Simulation summary

| compound | symmetry | case | expt. | functional | result |
|---|---|---|---|---|---|
| orthorhombic TbRe4Ge2 | Cmmm | - | - | isotropic Eliashberg theory in r²SCAN | superconducting transition temperature from isotropic Eliashberg theory 5.9 K |
| tetragonal La2SiO | P4/nmm | spin-orbit: if heavy | - | isotropic Eliashberg theory in r²SCAN | superconducting transition temperature from isotropic Eliashberg theory 0.0 K |
| MgAl3 | P4/mmm | spin-orbit: if heavy | - | isotropic Eliashberg theory in r²SCAN | superconducting transition temperature from isotropic Eliashberg theory 0.6 K |
| orthorhombic YTe2 | Immm | spin-orbit: if heavy | - | Eliashberg theory (on r²SCAN's linear response, with PBEsol's spin-orbit correction) | superconducting transition temperature from isotropic Eliashberg theory 0.1 K; superconducting transition temperature from anisotropic Eliashberg theory in r2SCAN, including any correction for spin-orbit coupling 1.0 K; electron-phonon coupling parameter λel-ph 0.39; Allen-Dynes logarithmic average frequency ωln (r2SCAN, any SOC correction included) 9.8 meV; Sommerfeld constant from r2SCAN with any spin-orbit coupling correction included 2.79 mJ/(mol K²); clean-limit London penetration depth (r2SCAN, with any spin-orbit correction) 66 nm |
| Mo2Tc | P42/mmc | - | - | isotropic Eliashberg theory in r²SCAN | superconducting transition temperature from isotropic Eliashberg theory 16.2 K |
| Ti3NbN4 | Pm-3m | - | - | isotropic Eliashberg theory in r²SCAN | superconducting transition temperature from isotropic Eliashberg theory 22.8 K |
| tetragonal Ta5C4 | I4/m | spin-orbit: if heavy | - | Eliashberg theory (on r²SCAN's linear response, with PBEsol's spin-orbit correction) | superconducting transition temperature from isotropic Eliashberg theory 2.5 K; superconducting transition temperature from anisotropic Eliashberg theory in r2SCAN, including any correction for spin-orbit coupling 3.0 K; electron-phonon coupling parameter λel-ph 0.54; Allen-Dynes logarithmic average frequency ωln (r2SCAN, any SOC correction included) 25.3 meV; Sommerfeld constant from r2SCAN with any spin-orbit coupling correction included 9.83 mJ/(mol K²); clean-limit London penetration depth (r2SCAN, with any spin-orbit correction) 65 nm |
| tetragonal LaPdSi3 | I4mm | - | superconducting temperature 2.6 K (BaNiSn3 type) | isotropic Eliashberg theory in PBEsol | superconducting transition temperature from isotropic Eliashberg theory 0.3 K |